First-principles data

Task: estimate the GGA-PBEsol result for VCo3 (space group P63/mmc).
Answer: DOS within ~0.4 eV of E_F 1.020 states/eV per atom

Task: estimate the OFR2 result for Cr substituting for Al (next to 6 Al and 8 Ru) in Ru2Al3 (space group I4/mmm) (1 in 15).
Answer: DOS within ~0.4 eV of E_F 0.430 states/eV per atom, spin polarization ratio near the Fermi energy 19.62 %, net spin magnetisation per cell 2.31 Bohr magnetons and largest on-site spin moment 2.294 Bohr magnetons

Task: estimate the HSE06 result for Cd2SiGePAs3 (space group P1).
Answer: electron effective mass 0.08 m₀

Task: estimate the HSEsol result for HfPtSi (space group Pnma).
Answer: calculated E_gap (HOMO-LUMO) 0.000 eV

Q: What does GGA-PBEsol give for a neutral Se-on-S antisite (site 3 of 4) in ordered ZnS0.5Se0.5 (space group Pm) (32-atom cell, from the pure elements)?
A: The formation energy E_f is 0.34 eV.

Task: estimate the HSE06 result for Ba2AuSb (space group P4/mmm).
Answer: enthalpy of formation -0.94 eV/atom

Q: What does WC give for Pd substituting for Rh in Y4Rh (space group I-42d) (1 in 6)?
A: The DOS within ~0.4 eV of E_F is 1.239 states/eV per atom, the net spin magnetisation per cell is 0.025 Bohr magnetons and the largest on-site spin moment is 0.002 Bohr magnetons.

Q: What does PET-MAD-S 1.6 (machine-learned potential) give for chalcopyrite CuBSe2 (space group I-42d)?
A: The enthalpy of formation is -0.21 eV/atom.

Q: What does r2SCAN+D3(BJ)-ATM give for a nanosheet of ScOBr (space group Pmmn) (1 layer)?
A: The electron affinity (EA) is 3.86 eV.

Q: What does OFR2 give for a Mn substitutional on Ti in calcite-type TiBO3 (1 in 8)?
A: The DOS within ~0.4 eV of E_F is 0.269 states/eV per atom, the spin polarization ratio near the Fermi energy is 98.91 %, the net spin magnetisation per cell is 11 Bohr magnetons and the largest on-site spin moment is 4.463 Bohr magnetons.

Q: What does HSEsol give for the Fr2MoOCl5(100) surface (space group I4mm) (14.5 Å film)?
A: The ionization potential (IP) is 6.66 eV.

Task: estimate the r²SCAN result for Hf substituting for Nb in Nb4O5 (space group P42/nmc) (1 in 16).
Answer: unit-cell edge length a 6.669 angstrom, unit cell dimension c 4.854 angstrom, doped-site bond distance d_avg, averaged over the 5 nearest neighbours 2.099 angstrom and ΔV_atom/V_atom 1.121 %